First-principles data

Task: estimate the DFT-PBEsol result for Li2GaBO4 in #12.
Answer: conduction-band effective mass 0.52 m₀

Q: What does DFT-PBE give for NaCdP in P63mc (remark: doubtful: the gap is so narrow that the bands may be inverted)?
A: The conduction-band effective mass is 0.04 m₀.